Relaxed structures from a DFT study of Al substituting for Co at the coincidence interface of Si-terminated CoSi2(111) with N-terminated wurtzite AlN(000-1)

They can include metastable forms and reference structures, such as a clean host or a free molecule. Learned potentials proposed many of the starting structures, and made any amorphous part.

A periodic cell (Al53Co35N52Si72), relaxed in r2SCAN with the first 53 atoms held:
212
Lattice="11.2757 0 0 -5.6379 9.765 0 -1.1469 0.1713 22.6088" pbc="T T T"
Co 1.336 0.037 0.411
Co 5.09 0.062 0.425
Co 3.143 3.246 0.444
Co -0.554 3.274 0.433
Co -2.417 6.636 0.377
Co 5.113 6.554 0.401
Co 3.284 9.759 0.373
Co 6.971 3.286 0.582
Si -0.534 5.492 1.172
Si 3.195 5.456 1.185
Si 1.358 8.713 1.197
Si 5.07 2.213 1.343
Si 8.859 2.172 1.307
Si 6.989 5.485 1.274
Si 5.119 8.709 1.316
Si -2.42 8.757 1.317
Si 1.305 2.182 1.351
N 0.176 6.709 19.482
N 4.488 2.232 19.63
N 7.559 2.936 19.614
N -0.649 3.712 19.625
N 2.351 4.533 19.625
N 5.415 5.24 19.62
N -2.798 5.924 19.609
N 3.19 7.514 19.621
N -2.012 8.928 19.637
N 0.988 9.7 19.614
N 9.715 0.719 19.677
N 1.488 1.466 19.693
N -5.023 8.213 19.681
Al 6.229 1.706 20.177
Al 4.09 4 20.186
Al 7.144 4.7 20.184
Al -1.04 5.482 20.207
Al 1.856 6.281 20.202
Al -0.272 8.388 20.196
Al 3.259 0.918 20.273
Al -1.973 2.517 20.271
Al 1.117 3.248 20.291
Al 4.889 6.96 20.266
Al -3.301 7.631 20.295
Al 2.716 9.279 20.291
Al 0.179 0.21 20.4
Si 0.177 4.501 22.486
Si -5.459 7.832 22.547
Si 2.111 7.807 22.468
Si -1.71 7.852 22.473
Si -1.66 1.294 22.553
Si 2.057 1.276 22.568
Si 5.848 1.311 22.583
Si 3.943 4.515 22.59
Si -3.594 4.557 22.588
Co 0.189 6.721 22.59
Si 8.865 0.022 2.744
Si -2.424 6.573 2.741
Si 1.35 6.556 2.713
Si 1.332 0.038 2.789
Si 5.089 0.047 2.776
Si -0.532 3.262 2.77
Si 3.201 3.269 2.798
Si 6.964 3.269 2.844
Si 5.091 6.561 2.753
Co -0.51 5.47 3.422
Co 3.198 5.475 3.469
Co 6.964 5.479 3.51
Co 1.343 8.706 3.477
Co 1.331 2.182 3.628
Co 5.072 2.182 3.628
Co 8.87 2.161 3.563
Co -2.426 8.735 3.567
Co 5.079 8.73 3.59
Si -2.405 4.383 4.154
Si 6.979 1.09 4.347
Si 1.34 4.375 4.306
Si 5.076 4.388 4.295
Si -4.311 7.646 4.302
Si -0.544 7.632 4.259
Si 3.204 7.63 4.339
Si -0.539 1.112 4.408
Si 3.193 1.106 4.452
Si -0.508 5.48 5.713
Si 8.873 2.145 5.817
Si 3.192 5.479 5.767
Si 6.938 5.514 5.754
Si -2.446 8.731 5.842
Si 1.338 8.691 5.795
Si 1.347 2.156 5.913
Si 5.073 2.169 5.881
Si 5.065 8.784 5.886
Co -2.436 4.399 6.387
Co -0.537 7.605 6.547
Co 1.363 4.41 6.639
Co 5.078 4.415 6.633
Co -4.336 7.705 6.618
Co 7.027 1.084 6.739
Co 3.164 7.627 6.691
Co -0.551 1.148 6.883
Co 3.166 1.06 6.892
Si 7.025 3.311 7.073
Si -0.579 3.393 7.089
Si -2.455 6.521 7.114
Si 5.064 6.582 7.147
Si -0.552 9.741 7.227
Si 3.197 3.272 7.283
Si 3.228 9.719 7.446
Si 1.272 6.544 7.451
Si -4.343 9.748 7.681
Si 5.281 3.646 8.74
Si -2.4 4.175 8.681
Si -0.751 7.346 8.796
Si -4.506 7.443 8.845
Si 6.791 0.503 8.921
Si 1.508 4.343 8.926
Si 3.229 7.039 8.954
Si -0.643 0.944 9.15
Co 7.21 2.69 9.245
Co 5.142 5.8 9.243
Co -0.453 3.227 9.288
Co -2.643 6.269 9.338
Co 3.443 2.506 9.419
Co -1.105 9.616 9.404
Co 1.222 6.453 9.916
Si 7.032 4.849 10.205
Al 3.033 9.264 10.247
Si 5.476 1.784 10.346
Si 9.085 2.296 10.339
Si -0.789 5.313 10.284
Co -4.887 9.433 10.276
Si 1.239 2.426 10.407
Si 3.736 4.451 10.373
Si 5.039 7.581 10.503
Si -2.949 8.119 10.488
Si 0.378 8.466 10.505
Si 2.869 0.721 10.589
N 6.054 1.751 12.127
N 9.219 2.417 12.147
N 7.075 4.767 12.069
N -1.048 5.385 12.121
N 1.097 3.067 12.154
N 3.998 4.111 12.155
N 1.917 6.224 12.184
N 4.966 7.102 12.233
N -0.124 8.489 12.245
N 2.797 9.275 12.164
N 0.221 0.192 12.313
N -3.128 7.761 12.271
N 3.182 0.927 12.369
Al 7.458 2.983 12.645
Al -0.666 3.62 12.677
Al 5.358 5.312 12.711
Al -2.798 5.946 12.653
Al 0.238 6.682 12.733
Al 9.774 0.675 12.774
Al 4.386 2.304 12.801
Al 2.256 4.5 12.758
Al 3.161 7.493 12.751
Al -4.929 8.278 12.822
Al 1.091 9.816 12.789
Al 1.458 1.386 12.933
Al -1.861 8.995 12.88
N 7.527 2.971 14.573
N -0.678 3.681 14.591
N 5.376 5.242 14.616
N -2.846 5.948 14.581
N 0.169 6.718 14.642
N 9.732 0.714 14.67
N 4.486 2.258 14.68
N 2.32 4.459 14.652
N 3.215 7.496 14.654
N -4.982 8.213 14.709
N -1.949 8.981 14.733
N 1.059 9.771 14.663
N 1.481 1.457 14.78
Al 6.235 1.75 15.247
Al -2.001 2.463 15.216
Al 7.117 4.724 15.203
Al -1.121 5.438 15.189
Al 1.916 6.229 15.212
Al 4.955 6.992 15.249
Al 0.179 0.195 15.303
Al 3.221 0.968 15.309
Al 1.037 3.213 15.284
Al 4.065 4.007 15.257
Al -3.258 7.695 15.261
Al -0.22 8.476 15.254
Al 2.792 9.246 15.259
N 6.24 1.725 17.141
N -1.987 2.465 17.123
N 4.081 3.99 17.149
N 7.123 4.713 17.111
N -1.119 5.441 17.079
N 1.929 6.233 17.099
N 4.949 6.984 17.147
N -0.25 8.478 17.125
N 2.778 9.245 17.148
N 0.177 0.205 17.193
N 3.216 0.957 17.191
N 1.054 3.22 17.169
N -3.284 7.699 17.153
Al 0.181 6.71 17.632
Al 4.502 2.228 17.739
Al 7.56 2.96 17.719
Al -0.681 3.711 17.73
Al 2.341 4.497 17.732
Al 5.396 5.239 17.724
Al -2.831 5.95 17.715
Al 3.209 7.492 17.725
Al -1.99 8.954 17.74
Al 1.036 9.722 17.725
Al 9.722 0.716 17.773
Al 1.475 1.461 17.786
Al -5.017 8.22 17.776

A periodic cell (Al53Co35N52Si72), relaxed in r2SCAN with the first 53 atoms held:
212
Lattice="11.2757 0 0 -5.6379 9.765 0 -1.1469 0.1713 22.6088" pbc="T T T"
Co 1.336 0.037 0.411
Co 5.09 0.062 0.425
Co 3.143 3.246 0.444
Co -0.554 3.274 0.433
Co -2.417 6.636 0.377
Co 5.113 6.554 0.401
Co 3.284 9.759 0.373
Co 6.971 3.286 0.582
Si -0.534 5.492 1.172
Si 3.195 5.456 1.185
Si 1.358 8.713 1.197
Si 5.07 2.213 1.343
Si 8.859 2.172 1.307
Si 6.989 5.485 1.274
Si 5.119 8.709 1.316
Si -2.42 8.757 1.317
Si 1.305 2.182 1.351
N 0.176 6.709 19.482
N 4.488 2.232 19.63
N 7.559 2.936 19.614
N -0.649 3.712 19.625
N 2.351 4.533 19.625
N 5.415 5.24 19.62
N -2.798 5.924 19.609
N 3.19 7.514 19.621
N -2.012 8.928 19.637
N 0.988 9.7 19.614
N 9.715 0.719 19.677
N 1.488 1.466 19.693
N -5.023 8.213 19.681
Al 6.229 1.706 20.177
Al 4.09 4 20.186
Al 7.144 4.7 20.184
Al -1.04 5.482 20.207
Al 1.856 6.281 20.202
Al -0.272 8.388 20.196
Al 3.259 0.918 20.273
Al -1.973 2.517 20.271
Al 1.117 3.248 20.291
Al 4.889 6.96 20.266
Al -3.301 7.631 20.295
Al 2.716 9.279 20.291
Al 0.179 0.21 20.4
Si 0.177 4.501 22.486
Si -5.459 7.832 22.547
Si 2.111 7.807 22.468
Si -1.71 7.852 22.473
Si -1.66 1.294 22.553
Si 2.057 1.276 22.568
Si 5.848 1.311 22.583
Si 3.943 4.515 22.59
Si -3.594 4.557 22.588
Co 0.189 6.721 22.59
Si 1.359 6.544 2.697
Si 5.11 6.532 2.74
Si -2.402 6.562 2.741
Si 3.254 9.771 2.744
Si 1.365 0.024 2.783
Si 5.094 0.031 2.77
Si -0.515 3.25 2.773
Si 3.218 3.242 2.791
Si 6.978 3.262 2.839
Co 3.202 5.438 3.449
Co -0.483 5.461 3.432
Co 8.882 2.147 3.546
Co 6.985 5.475 3.515
Co 1.346 8.697 3.458
Co 1.359 2.168 3.629
Co 5.093 2.162 3.629
Co -2.404 8.71 3.596
Co 5.137 8.693 3.551
Si -2.381 4.367 4.137
Si 3.229 7.611 4.223
Si 6.999 1.073 4.339
Si 1.359 4.341 4.319
Si 5.097 4.37 4.268
Si -0.515 7.61 4.297
Si -0.516 1.076 4.37
Si -4.275 7.626 4.356
Si 3.22 1.08 4.462
Si -0.46 5.413 5.723
Si 3.211 5.426 5.737
Si 8.898 2.1 5.793
Si 6.99 5.462 5.751
Si 1.359 8.684 5.763
Si 5.182 8.709 5.818
Si 1.368 2.119 5.912
Si 5.123 2.114 5.881
Si -2.382 8.685 5.87
Co -2.369 4.324 6.359
Co 3.247 7.619 6.472
Co 5.114 4.389 6.591
Co -0.452 7.543 6.632
Co -0.539 1.038 6.74
Co 1.386 4.349 6.726
Co 7.052 1.049 6.783
Co -4.252 7.622 6.778
Co 3.217 1.01 6.902
Si 7.061 3.282 7.059
Si -2.368 6.43 7.077
Si 5.083 6.547 7.096
Si -0.551 3.243 7.159
Si 3.279 3.21 7.236
Si 1.412 6.517 7.276
Si -0.481 9.717 7.319
Si 3.277 9.679 7.287
Si -4.335 9.794 7.643
Si -2.429 4.287 8.627
Si 5.292 3.707 8.734
Si 3.239 7.396 8.673
Si -1.023 7.585 8.824
Si 7.09 0.49 9.029
Si -0.583 1.28 9
Si 1.824 4.214 8.964
Si -4.76 7.741 8.998
Co 7.239 2.768 9.237
Co 5.12 5.932 9.248
Co -0.324 3.711 9.328
Co -2.917 6.421 9.273
Co 3.489 2.519 9.402
Co -1.191 9.731 9.447
Si 6.989 4.865 10.227
Si 5.554 1.786 10.322
Si 9.169 2.445 10.256
Si -1.087 5.547 10.314
Al 1.667 6.398 10.316
Co 2.567 8.732 10.339
Co -4.968 9.683 10.301
Si 1.142 2.46 10.411
Si 3.782 4.473 10.407
Si -3.055 8.264 10.491
Si 0.312 8.615 10.54
Si 2.819 0.828 10.626
Si 4.725 7.761 10.562
N 6.046 1.783 12.129
N 9.214 2.466 12.079
N 7.044 4.804 12.08
N -1.141 5.513 12.142
N 1.046 3.111 12.165
N 3.985 4.131 12.191
N 1.83 6.227 12.231
N 0.171 0.237 12.315
N 4.916 7.142 12.263
N -3.213 7.834 12.262
N -0.207 8.522 12.279
N 2.712 9.283 12.302
N 3.138 0.996 12.396
Al 7.45 3.004 12.625
Al -0.712 3.697 12.645
Al 9.703 0.696 12.726
Al 5.329 5.357 12.731
Al -2.887 6.029 12.693
Al 4.386 2.332 12.812
Al 2.235 4.488 12.787
Al 0.149 6.752 12.829
Al 3.121 7.549 12.798
Al -4.998 8.321 12.838
Al 1.044 9.841 12.822
Al 1.401 1.432 12.948
Al -1.931 9.046 12.893
N 7.509 2.997 14.562
N -0.714 3.728 14.571
N 5.351 5.267 14.631
N -2.889 5.992 14.602
N 9.699 0.748 14.655
N 4.466 2.283 14.692
N 2.292 4.481 14.668
N 0.137 6.747 14.694
N 3.177 7.498 14.692
N -5.025 8.247 14.722
N -1.994 9.01 14.746
N 1.004 9.799 14.7
N 1.443 1.488 14.792
Al -2.023 2.488 15.207
Al 7.089 4.743 15.209
Al -1.165 5.464 15.209
Al 1.891 6.244 15.25
Al 2.758 9.273 15.244
Al 0.135 0.228 15.307
Al 3.189 1.001 15.315
Al 6.213 1.778 15.258
Al 0.998 3.241 15.287
Al 4.043 4.028 15.267
Al 4.925 7.014 15.265
Al -3.303 7.734 15.281
Al -0.264 8.516 15.281
N 6.226 1.745 17.15
N -2.001 2.481 17.118
N 7.107 4.725 17.114
N -1.142 5.454 17.089
N 1.909 6.243 17.121
N -0.275 8.493 17.143
N 2.762 9.261 17.144
N 0.157 0.221 17.196
N 3.197 0.975 17.195
N 1.033 3.237 17.17
N 4.064 4.005 17.156
N 4.934 6.997 17.158
N -3.306 7.716 17.165
Al 0.161 6.723 17.638
Al 4.488 2.241 17.743
Al 7.549 2.974 17.722
Al -0.699 3.723 17.735
Al 2.325 4.507 17.738
Al 5.382 5.251 17.728
Al -2.851 5.965 17.721
Al 3.194 7.508 17.726
Al -2.01 8.971 17.748
Al 1.023 9.737 17.724
Al 9.704 0.729 17.772
Al 1.457 1.475 17.787
Al -5.037 8.236 17.781

A periodic cell (Al53Co35N52Si72), relaxed in r2SCAN with the first 53 atoms held:
212
Lattice="11.2757 0 0 -5.6379 9.765 0 -1.1469 0.1713 22.6088" pbc="T T T"
Co 1.336 0.037 0.411
Co 5.09 0.062 0.425
Co 3.143 3.246 0.444
Co -0.554 3.274 0.433
Co -2.417 6.636 0.377
Co 5.113 6.554 0.401
Co 3.284 9.759 0.373
Co 6.971 3.286 0.582
Si -0.534 5.492 1.172
Si 3.195 5.456 1.185
Si 1.358 8.713 1.197
Si 5.07 2.213 1.343
Si 8.859 2.172 1.307
Si 6.989 5.485 1.274
Si 5.119 8.709 1.316
Si -2.42 8.757 1.317
Si 1.305 2.182 1.351
N 0.176 6.709 19.482
N 4.488 2.232 19.63
N 7.559 2.936 19.614
N -0.649 3.712 19.625
N 2.351 4.533 19.625
N 5.415 5.24 19.62
N -2.798 5.924 19.609
N 3.19 7.514 19.621
N -2.012 8.928 19.637
N 0.988 9.7 19.614
N 9.715 0.719 19.677
N 1.488 1.466 19.693
N -5.023 8.213 19.681
Al 6.229 1.706 20.177
Al 4.09 4 20.186
Al 7.144 4.7 20.184
Al -1.04 5.482 20.207
Al 1.856 6.281 20.202
Al -0.272 8.388 20.196
Al 3.259 0.918 20.273
Al -1.973 2.517 20.271
Al 1.117 3.248 20.291
Al 4.889 6.96 20.266
Al -3.301 7.631 20.295
Al 2.716 9.279 20.291
Al 0.179 0.21 20.4
Si 0.177 4.501 22.486
Si -5.459 7.832 22.547
Si 2.111 7.807 22.468
Si -1.71 7.852 22.473
Si -1.66 1.294 22.553
Si 2.057 1.276 22.568
Si 5.848 1.311 22.583
Si 3.943 4.515 22.59
Si -3.594 4.557 22.588
Co 0.189 6.721 22.59
Si 5.09 6.531 2.744
Si -2.421 6.568 2.747
Si 1.351 6.552 2.706
Si 3.239 9.776 2.742
Si 1.341 0.031 2.782
Si 5.084 0.042 2.774
Si -0.53 3.26 2.771
Si 3.212 3.255 2.793
Si 6.961 3.274 2.839
Co -0.499 5.467 3.432
Co 8.858 2.161 3.532
Co 3.185 5.445 3.467
Co 6.964 5.478 3.526
Co 1.341 8.708 3.457
Co 5.106 8.686 3.545
Co 1.347 2.184 3.622
Co 5.084 2.172 3.635
Co -2.433 8.73 3.581
Si -2.397 4.371 4.152
Si -0.544 1.084 4.322
Si 1.336 4.356 4.336
Si 5.073 4.377 4.302
Si -4.3 7.633 4.345
Si -0.535 7.63 4.252
Si 3.204 7.612 4.285
Si 6.985 1.085 4.353
Si 3.209 1.104 4.454
Si -0.495 5.454 5.729
Si 8.867 2.124 5.773
Si 3.168 5.43 5.772
Si 6.952 5.489 5.776
Si 1.351 8.708 5.766
Si 5.086 8.684 5.802
Si 5.092 2.149 5.9
Si 1.359 2.159 5.9
Si -2.435 8.728 5.862
Co -2.406 4.365 6.382
Co -0.522 7.621 6.526
Co -0.576 1.042 6.628
Co 5.071 4.392 6.631
Co 3.18 7.592 6.57
Co 7.068 1.063 6.797
Co 1.332 4.372 6.765
Co -4.314 7.655 6.751
Co 3.211 1.069 6.91
Si -0.598 3.26 7.109
Si 7.044 3.302 7.07
Si -2.391 6.486 7.099
Si 5.043 6.547 7.151
Si -0.494 9.748 7.312
Si 3.204 3.276 7.355
Si 1.266 6.588 7.382
Si 3.282 9.646 7.436
Si -4.341 9.795 7.396
Si -2.356 4.254 8.677
Si -0.558 1.193 8.838
Si 5.322 3.656 8.755
Si 3.137 7.264 8.795
Si -0.743 7.498 8.806
Si 7.093 0.508 9.013
Si 1.446 4.688 9.017
Si 6.625 7.266 8.982
Co 7.279 2.741 9.236
Co 4.959 5.769 9.248
Co -0.357 3.403 9.32
Co -2.662 6.358 9.309
Co 3.663 2.299 9.364
Co -1.111 9.666 9.464
Co 1.191 6.705 9.859
Si 7.001 4.89 10.16
Si 9.175 2.347 10.295
Si -0.784 5.469 10.282
Co 2.735 8.907 10.274
Si 5.609 1.753 10.364
Si 1.451 2.742 10.415
Si 3.669 4.273 10.379
Si -2.899 8.198 10.437
Al -5.174 9.609 10.446
Si 2.863 0.779 10.635
Si 4.707 7.481 10.563
Si 0.417 8.611 10.586
N 7.071 4.796 12.032
N 6.085 1.765 12.146
N 9.255 2.432 12.104
N -1.06 5.459 12.113
N 1.135 3.139 12.195
N 4.001 4.066 12.177
N -3.194 7.818 12.224
N 0.19 0.194 12.304
N 1.915 6.244 12.266
N 4.939 7.079 12.294
N -0.153 8.535 12.307
N 2.754 9.278 12.304
N 3.165 0.949 12.399
Al 7.483 3.002 12.617
Al -0.654 3.679 12.646
Al -2.823 5.994 12.631
Al 5.344 5.29 12.715
Al 9.716 0.68 12.777
Al 4.407 2.299 12.822
Al 2.288 4.543 12.811
Al 0.239 6.728 12.761
Al 3.128 7.528 12.808
Al 1.439 1.431 12.931
Al -4.977 8.251 12.884
Al -1.892 9.009 12.895
Al 1.09 9.833 12.858
N 7.535 2.989 14.557
N -0.682 3.709 14.571
N 5.375 5.24 14.625
N -2.86 5.977 14.563
N 9.731 0.738 14.68
N 4.487 2.261 14.699
N 2.328 4.472 14.695
N 0.158 6.739 14.67
N 3.213 7.505 14.712
N -4.999 8.23 14.738
N -1.973 8.989 14.745
N 1.04 9.792 14.725
N 1.462 1.47 14.777
Al -1.998 2.486 15.212
Al 7.117 4.736 15.197
Al -1.132 5.46 15.185
Al 1.909 6.244 15.231
Al 0.163 0.217 15.324
Al 3.209 0.98 15.313
Al 6.237 1.771 15.265
Al 1.029 3.232 15.285
Al 4.067 4.01 15.275
Al 4.941 6.989 15.27
Al -3.269 7.709 15.279
Al -0.237 8.494 15.272
Al 2.787 9.262 15.27
N -1.988 2.477 17.122
N 7.124 4.721 17.107
N -1.128 5.448 17.077
N 1.921 6.24 17.116
N -0.262 8.487 17.14
N 0.173 0.213 17.205
N 3.208 0.966 17.194
N 6.239 1.742 17.155
N 1.047 3.227 17.17
N 4.081 3.996 17.163
N 4.949 6.986 17.162
N -3.291 7.704 17.163
N 2.778 9.257 17.161
Al 0.173 6.717 17.633
Al 4.499 2.234 17.743
Al 7.561 2.971 17.722
Al -0.685 3.72 17.73
Al 2.337 4.505 17.732
Al 5.397 5.242 17.729
Al -2.834 5.955 17.718
Al 3.205 7.5 17.725
Al -1.997 8.962 17.745
Al 1.033 9.731 17.724
Al 9.717 0.726 17.776
Al 1.471 1.47 17.79
Al -5.023 8.225 17.782

A periodic cell (Al53Co35N52Si72), relaxed in r2SCAN with the first 53 atoms held:
212
Lattice="11.2757 0 0 -5.6379 9.765 0 -1.1469 0.1713 22.6088" pbc="T T T"
Co 1.336 0.037 0.411
Co 5.09 0.062 0.425
Co 3.143 3.246 0.444
Co -0.554 3.274 0.433
Co -2.417 6.636 0.377
Co 5.113 6.554 0.401
Co 3.284 9.759 0.373
Co 6.971 3.286 0.582
Si -0.534 5.492 1.172
Si 3.195 5.456 1.185
Si 1.358 8.713 1.197
Si 5.07 2.213 1.343
Si 8.859 2.172 1.307
Si 6.989 5.485 1.274
Si 5.119 8.709 1.316
Si -2.42 8.757 1.317
Si 1.305 2.182 1.351
N 0.176 6.709 19.482
N 4.488 2.232 19.63
N 7.559 2.936 19.614
N -0.649 3.712 19.625
N 2.351 4.533 19.625
N 5.415 5.24 19.62
N -2.798 5.924 19.609
N 3.19 7.514 19.621
N -2.012 8.928 19.637
N 0.988 9.7 19.614
N 9.715 0.719 19.677
N 1.488 1.466 19.693
N -5.023 8.213 19.681
Al 6.229 1.706 20.177
Al 4.09 4 20.186
Al 7.144 4.7 20.184
Al -1.04 5.482 20.207
Al 1.856 6.281 20.202
Al -0.272 8.388 20.196
Al 3.259 0.918 20.273
Al -1.973 2.517 20.271
Al 1.117 3.248 20.291
Al 4.889 6.96 20.266
Al -3.301 7.631 20.295
Al 2.716 9.279 20.291
Al 0.179 0.21 20.4
Si 0.177 4.501 22.486
Si -5.459 7.832 22.547
Si 2.111 7.807 22.468
Si -1.71 7.852 22.473
Si -1.66 1.294 22.553
Si 2.057 1.276 22.568
Si 5.848 1.311 22.583
Si 3.943 4.515 22.59
Si -3.594 4.557 22.588
Co 0.189 6.721 22.59
Si -2.436 6.545 2.748
Si 1.342 6.532 2.7
Si 3.245 9.761 2.749
Si 5.077 0.022 2.771
Si -0.543 3.233 2.77
Si 3.195 3.232 2.794
Si 5.098 6.523 2.757
Si -4.307 9.776 2.779
Si 6.969 3.226 2.853
Co -0.521 5.439 3.417
Co 1.343 8.688 3.443
Co 3.182 5.432 3.452
Co 6.967 5.428 3.52
Co 1.32 2.148 3.629
Co 5.059 2.141 3.638
Co 8.88 2.124 3.582
Co -2.448 8.712 3.587
Co 5.112 8.686 3.594
Si -2.403 4.339 4.211
Si -0.536 7.604 4.209
Si 1.326 4.343 4.293
Si 5.06 4.354 4.276
Si -4.306 7.577 4.349
Si 3.204 7.592 4.282
Si -0.536 1.05 4.441
Si 6.976 1.063 4.352
Si 3.177 1.072 4.458
Si -0.516 5.422 5.692
Si 1.343 8.668 5.747
Si 8.891 2.038 5.847
Si 3.15 5.409 5.758
Si 6.959 5.368 5.76
Si 1.323 2.126 5.885
Si 5.04 2.102 5.905
Si -2.483 8.701 5.874
Si 5.096 8.669 5.887
Co -2.377 4.268 6.477
Co -0.536 7.612 6.462
Co 1.299 4.346 6.64
Co 5.038 4.331 6.596
Co 3.18 7.56 6.559
Co -4.283 7.458 6.701
Co 7.03 1.032 6.753
Co -0.518 1.012 6.965
Co 3.091 1.024 6.994
Si -2.342 6.429 7.05
Si 6.997 3.258 7.063
Si -0.569 3.226 7.218
Si 5.021 6.478 7.155
Si 3.173 3.275 7.335
Si 1.264 6.543 7.312
Si -0.549 9.723 7.266
Si 3.173 9.561 7.492
Si -4.347 9.429 7.591
Al 1.252 1.733 8.719
Si -0.852 7.59 8.715
Si 5.285 3.715 8.759
Si -2.244 4.201 8.808
Si 0.695 4.543 8.825
Si 3.081 7.138 8.841
Si 6.938 0.533 8.983
Si 6.591 7.361 8.998
Co 7.263 2.8 9.23
Co -2.724 6.34 9.245
Si 10.228 0.509 9.305
Co 4.931 5.848 9.296
Co 3.59 2.369 9.396
Co -1.06 9.737 9.435
Co 0.999 6.599 9.696
Co -4.841 9.409 10.097
Si 6.959 4.944 10.165
Co 2.709 8.93 10.161
Si 9.053 2.209 10.3
Si -0.957 5.697 10.34
Si 5.59 1.849 10.37
Si -2.936 8.159 10.44
Si 1.741 3.357 10.472
Si 3.76 4.387 10.502
Si 4.766 7.75 10.509
Si 0.411 8.563 10.539
Si 2.809 0.732 10.57
N 7.079 4.844 12.038
N 6.088 1.802 12.14
N 9.252 2.485 12.067
N -1.081 5.488 12.12
N 0.223 0.264 12.217
N 1.112 3.251 12.156
N 4.95 7.18 12.226
N -3.14 7.818 12.232
N 2.764 9.314 12.246
N 3.146 1 12.333
N 4.078 4.115 12.278
N 1.932 6.29 12.343
N -0.144 8.556 12.268
Al 7.476 3.049 12.622
Al 9.761 0.699 12.714
Al -0.67 3.718 12.671
Al 5.376 5.392 12.732
Al -2.834 6.023 12.682
Al 4.415 2.326 12.83
Al 2.33 4.604 12.848
Al 0.253 6.765 12.78
Al 3.156 7.578 12.791
Al -4.942 8.351 12.779
Al 1.102 9.856 12.817
Al 1.419 1.49 12.853
Al -1.884 9.056 12.86
N 9.74 0.769 14.638
N 7.539 3.02 14.557
N -0.68 3.74 14.572
N 5.394 5.299 14.637
N -2.852 6 14.589
N 1.469 1.521 14.724
N 4.495 2.282 14.701
N 2.34 4.499 14.718
N 0.153 6.77 14.679
N 3.235 7.548 14.704
N -4.981 8.274 14.68
N -1.963 9.032 14.718
N 1.051 9.815 14.695
Al -1.994 2.503 15.203
Al 7.122 4.765 15.212
Al -1.126 5.489 15.202
Al 1.924 6.284 15.214
Al 0.179 0.251 15.276
Al 3.203 1.013 15.296
Al 6.244 1.788 15.256
Al 1.038 3.259 15.284
Al 4.087 4.044 15.269
Al 4.967 7.047 15.259
Al -3.268 7.751 15.255
Al -0.235 8.53 15.263
Al 2.8 9.297 15.252
N 6.244 1.754 17.149
N -1.984 2.49 17.115
N 7.129 4.735 17.116
N -1.122 5.463 17.086
N 1.928 6.262 17.109
N -3.286 7.725 17.149
N -0.259 8.508 17.134
N 0.18 0.234 17.177
N 3.205 0.984 17.183
N 1.05 3.242 17.169
N 4.09 4.014 17.161
N 4.96 7.012 17.158
N 2.782 9.279 17.151
Al 0.181 6.736 17.63
Al 4.502 2.248 17.736
Al 7.564 2.981 17.72
Al -0.682 3.732 17.73
Al 2.343 4.523 17.724
Al 5.401 5.263 17.726
Al -2.832 5.974 17.716
Al 3.212 7.519 17.717
Al -1.995 8.98 17.739
Al 1.038 9.746 17.721
Al 9.725 0.739 17.768
Al 1.472 1.484 17.785
Al -5.016 8.248 17.774
